According to DFT (r2SCAN), V$_2$CaO$_6$ (#12) (remark: with a line 72% as strong at 729 cm⁻¹) has a wavenumber of the most intense Raman band in the 700–1400 cm⁻¹ region of 1001 1/cm.
At the DFT (r2SCAN) level, zircon-type ScVO4 (I41/amd) (remark: with a line 70% as strong at 831 cm⁻¹) shows a wavenumber of the most intense Raman band in the 700–1400 cm⁻¹ region of 938 1/cm.
At the DFT (r2SCAN) level, K$_2$DyCO$_7$P (#11) (remark: with a line 91% as strong at 952 cm⁻¹) shows a wavenumber of the most intense Raman band in the 700–1400 cm⁻¹ region of 1010 1/cm.